Calculated properties

formula, symmetry, system, method, unit-cell parameter a [angstrom], lattice constant c [angstrom], average distance from the impurity site to the 4 nearest atoms [angstrom], lattice volume change on a per-atom basis [%]
stannite CZGeSe, No. 121, "Hg_Zn defect, 1 in 4", r²SCAN, 5.633, 11.16, 2.649, 1.706